Computed values

With r2SCAN+U, we obtain for Fe1 Ni1 O6 Sr2 in #225 a dip position in the reflection spectrum of 630 nm and a reflectivity at the dip wavelength of 21 %.

Calculations on SrCaBi2 in P4/mmm with r2SCAN+rVV10 yield a dip position in the reflection spectrum of 450 nm and a reflectivity at the dip wavelength of 26 %.